HfRh5 [Cmmm] / DFT (r2SCAN) / E_form -0.51 eV/atom
GaCu3S6 [#65] / DFT (r2SCAN) (remark: doubtful: it relaxed to a cell whose proportions differ from the given one's by over 8%) / E_form -0.11 eV/atom
Sn3SeTe2 [#15] / PET-OMAD-S (machine-learned potential) / E_form -0.34 eV/atom
Pt2NbW [#65] / BEEF-vdW / E_form -0.37 eV/atom
CrTe2F [#166] / hybrid DFT (HSE06) (remark: doubtful: it includes the strain energy of another functional's geometry) / E_form -0.63 eV/atom
Ni4ZrHfSi4 [#65] / hybrid DFT (HSE06) (remark: doubtful: it includes the strain energy of another functional's geometry) / E_form -0.85 eV/atom
Ga2Fe2Se5 [#164] / rVV10 (remark: not the ground state) / E_form -0.25 eV/atom
CuCaSrP2 [#36] / DFT (PBEsol) / E_form -0.86 eV/atom
KTlZn2As2 [P-3m1] / DFT (r2SCAN) / E_form -0.38 eV/atom
Rb2TeO2F4 [#87] / DFT (r2SCAN) / E_form -2.27 eV/atom
AlB2N2As [#156] / PET-MAD-S 1.6 (machine-learned potential) / E_form -0.48 eV/atom
W3VTe8 [P-6m2] / DFT (LDA) (remark: doubtful: it includes the strain energy of another functional's geometry) / E_form -0.13 eV/atom
TaVGe [Imma] / PET-OMat-S (machine-learned potential) / E_form -0.26 eV/atom
RuNb8 [#139] / DFT (PBEsol) / E_form -0.12 eV/atom
SnZnAu2S4 [#112] / DFT (PBEsol) / E_form -0.25 eV/atom
As4Se2S3 [#15] / r2SCAN-L (remark: doubtful: it includes the strain energy of another functional's geometry) / E_form -0.08 eV/atom
VKTe2O8 [#12] / DFT (r2SCAN) / E_form -1.41 eV/atom
AuPbBi [P3m1] / DFT (PBEsol) / E_form -0.01 eV/atom
Bi4CdPd3Sr2 [#115] / DFT (r2SCAN) / E_form -0.58 eV/atom
GaFe5 [#12], FM state / DFT (r2SCAN) / E_form -0.09 eV/atom
Sn2Sr3O7 [#63] / DFT (r2SCAN) / E_form -2.61 eV/atom
In2Al2SbTe3 [#44] / DFT (LDA) (remark: doubtful: it includes the strain energy of another functional's geometry) / E_form -0.23 eV/atom
YLu3O6 [#148] / r2SCAN-L (remark: doubtful: it includes the strain energy of another functional's geometry) / E_form -3.72 eV/atom
KFr2I3 [#164], P3m1-type order, 17% pairs of dissimilar atoms / DFT (r2SCAN) / E_form -1.82 eV/atom